{"formula": "SiAl2", "sg": "P-3m1", "case": "(10-10) surface, 22.2 Å film", "xc": "MACE-MPA-0 (machine-learned potential)", "surface energy [J/m²]": 0.75}
{"formula": "TlIn intermetallic", "sg": "R-3m", "case": "(11-20) face, slab thickness = 8.7 Å", "xc": "LDA (VWN)", "remark": "doubtful: it includes the strain energy of another functional's geometry", "surface energy [J/m²]": 0.49}
{"formula": "ordered Al0.75Ga0.25Se", "sg": "I-42m", "xc": "PBEsol", "density of states within about 0.4 eV of the Fermi level [states/eV per atom]": 0.093}
{"formula": "ordered W0.75Mo0.25N", "sg": "Cm", "case": "point defect B_N (next to 6 W), site fraction 1/12", "xc": "PBE", "substitution energy [eV]": -1.47}